SiGe (R-3m), +2% biaxial strain in the (0001) plane by SevenNet-l3i5 (machine-learned potential) => average volume per atom 22.5 Å^3/atom
Zn2SnGeN4 (Pc, monoclinic) by PBEsol => orientationally averaged effective hole mass (harmonic average) 0.303 m₀, Hill shear modulus 79.37 GPa, Young's modulus E in the Hill approximation 204.5 GPa, ν (Hill average) 0.288, v_L (polycrystal) 6.477 km/s